First-principles data

At the transition-state theory on optB88-vdW//r²SCAN+rVV10 level, the reaction O-[C3H9Si]* + ZnEt2 → O-ZnEt* + [C3H9Si]Et (ZnEt2 = diethylzinc) at a full inhibitor layer of (dimethylamino)trimethylsilane (bound by SiMe3(NMe2) + H* → SiC3H9* + C2H7N; 2.8 per nm²) on amorphous SiO2 surface bearing 4.1 OH groups per nm² (lateral cell area 1.45 nm², under 10 Pa of gas) (remark: not checked against measurements; one patch of a glass that a learned potential made; the slab has a lower form; with estimated vibrations) shows a log10 of the site-normalized net reaction rate in s⁻¹ at 150 °C, with competing channels neglected of -19.9, a log10 of the site-normalized net reaction rate in s⁻¹ at 250 °C, with competing channels neglected of -16.5 and a log10 of the site-normalized net reaction rate in s⁻¹ at 350 °C, with competing channels neglected of -14.1. At the transition-state theory on r²SCAN+rVV10 level, the reaction N-H* + Ru(EtCp)2 → N-Ru(EtCp)* + EtCpH (Ru(EtCp)2 = bis(ethylcyclopentadienyl)ruthenium) on non-crystalline Si3N4 with 4.3 surface NH2 and 4.3 surface NH per square nanometer (lateral cell area 1.16 nm², under 10 Pa of gas) (remark: this method missed its lab check on sticking probabilities; a higher saddle may lie on the way; a lower path may exist; crowded by its periodic images; its edge-sharing tetrahedra may be unusually reactive; one patch of a glass that a learned potential made; the slab has a lower form) shows a log10 of the site-normalized net reaction rate in s⁻¹ at 150 °C, with competing channels neglected of -20.0, a log10 of the site-normalized net reaction rate in s⁻¹ at 250 °C, with competing channels neglected of -16.4, a log10 of the site-normalized net reaction rate in s⁻¹ at 350 °C, with competing channels neglected of -14.0 and a log10 of the site-normalized net reaction rate in s⁻¹ at 450 °C, with competing channels neglected of -12.2. According to transition-state theory on ωB97M-V//r²SCAN+rVV10, the reaction O-H* + Mo(NtBu)2(NMe2)2 → O-Mo(NtBu)2(NMe2)* + HNMe2 (Mo(NtBu)2(NMe2)2 = bis(tert-butylimido)bis(dimethylamido)molybdenum) at a full inhibitor layer of butylphosphonic acid (bound by BuPO3H2 + OH* → PC4H10O3* + H2O; 5.4 per nm²) on amorphous Al2O3 surface bearing 7.2 OH groups per nm² (lateral cell area 1.11 nm², under 10 Pa of gas) (remark: not checked against measurements; crowded by its periodic images; from a constrained structure, not a true saddle; one patch of a glass that a learned potential made; the final products' energy is unknown; the reference layer relaxed to a lower form; the slab has a lower form; with estimated vibrations) has a log10 of the site-normalized net reaction rate in s⁻¹ at 150 °C, with competing channels neglected of -205.6, a log10 of the site-normalized net reaction rate in s⁻¹ at 250 °C, with competing channels neglected of -167.4 and a log10 of the site-normalized net reaction rate in s⁻¹ at 350 °C, with competing channels neglected of -141.4. At the transition-state theory on r²SCAN+rVV10 level, the reaction [C2H3O2]* + Hf(NMe2)4 → NMe2* + [C2H3O2]Hf(NMe2)3* (Hf(NMe2)4 = tetrakis(dimethylamido)hafnium) at a full inhibitor layer of acetic acid (bound by AcOH → C2H3O2* + ½ H2; 7.6 per nm²) on bare Ru(0001) surface (lateral cell area 1.57 nm², under 10 Pa of gas) (remark: not checked against measurements; from a constrained structure, not a true saddle; the final products' energy is unknown; with estimated vibrations) shows a log10 of the site-normalized net reaction rate in s⁻¹ at 150 °C, with competing channels neglected of -55.4, a log10 of the site-normalized net reaction rate in s⁻¹ at 250 °C, with competing channels neglected of -46.1 and a log10 of the site-normalized net reaction rate in s⁻¹ at 350 °C, with competing channels neglected of -39.8.